Computed values

According to r²SCAN shifted to the HSE06 gap, orthorhombic DyMoB4 (dysprosium molybdenum boride) (Pbam) (remark: 4f levels left out) has a calculated excess of the optical onset over the energy gap of 0.14 eV, a direct optical absorption onset E_onset at 10 μm⁻¹ of 0.97 eV, a linear absorption coefficient (direct transitions, 589 nm) of 53 per μm and an ideal solar conversion efficiency of a 0.5 micron thick PV cell without phonon-assisted absorption of 12.8 %. According to r2SCAN, ZrV2B4 (Immm) has an average atomic basin volume of zirconium from Bader analysis of 10.8 Å^3, an average atomic basin volume of vanadium from Bader analysis of 9.6 Å^3 and an average atomic basin volume of boron from Bader analysis of 9.4 Å^3. At the r²SCAN+rVV10 level, monoclinic SnZnCu2TeSe3 (Cm) shows a 44 component of the elastic stiffness tensor in Voigt notation of 35.4 GPa, a 55 component of the elastic stiffness tensor in Voigt notation of 35.7 GPa, a 66 component of the elastic stiffness tensor in Voigt notation of 15.2 GPa, a 15 component of the elastic stiffness tensor in Voigt notation of 0.0 GPa, a 25 component of the elastic stiffness tensor in Voigt notation of -0.1 GPa and a 35 component of the elastic stiffness tensor in Voigt notation of 0.3 GPa. At the r2SCAN level, HfZrMoPt (P4mm) shows a calculated E_gap with SO coupling of 0.00 eV. According to r2SCAN, tetragonal Pd-Sn-Bi compound Pd5SnBi (P4/mmm) has a shortest Pd–Sn distance of 2.65 Å and a shortest Pd–Bi distance of 2.90 Å. According to r²SCAN+SOC, orthorhombic Ba2BiScO5 (barium bismuth scandium oxide) (Cmc2_1) has a VB spin splitting of 7 meV, a valence-band linear Rashba/Dresselhaus spin-splitting coefficient of 0.05 eV Å, a conduction-band spin splitting of 24 meV and a conduction-band spin-splitting coefficient α of 0.16 eV Å. At the r²SCAN+rVV10 shifted to the HSE06 gap level, monoclinic Zn2O2F4 (C2/m) shows a refractive index at 589 nm in a direction 38° from the a axis of 1.45, a refractive index for 589 nm light polarised at an angle of 32° to the b-axis of 1.47 and a refractive index at 21° from [001] at a wavelength of 589 nm of 1.52. At the r2SCAN level, tetragonal Sc2FeCo5B2 (scandium iron cobalt boride) (P4/mbm) shows a N_3d(EF) of Sc in states/(eV·Sc atom) of 0.17, a N_3d(EF) of Fe in states/(eV·Fe atom) of 0.058, a N_3d(EF) of Co in states/(eV·Co atom) of 0.19 and a N_2p(EF) of B in states/(eV·B atom) of 0.092.